When the neutral H vacancy (site 1 of 4) in H4N2TeZn [P2_1, monoclinic] (32-atom cell) is calculated with DSH, the computed largest gap near E_F is 3.215 eV, the computed energy separation between the highest filled and lowest empty states is 3.215 eV and the cell spin magnetic moment is 1 μ_B.
When the (010) surface of NiAgCu2Al6 [Cm] (6.2 Å film) is calculated with optPBE-vdW (remark: doubtful: it includes the strain energy of another functional's geometry), the surface energy per unit area is 1.09 J/m^2.